Simulation summary

Crystal  System  Functional  Remark  Defect diffusivity at 100 °C in charge state +2, as log10(D in cm²/s)  Defect diffusivity at 200 °C in charge state +2, as log10(D in cm²/s)  Defect diffusivity at 300 °C in charge state +2, as log10(D in cm²/s)  Defect diffusivity at 400 °C in charge state +2, as log10(D in cm²/s)
O vacancy in a-InGaZnO4  168-atom model no. 4  DD-PBE0 + transition-state theory with r2SCAN prefactors  a learned potential made the glass; not checked against measurements  -21.6  -17.2  -14.5  -12.5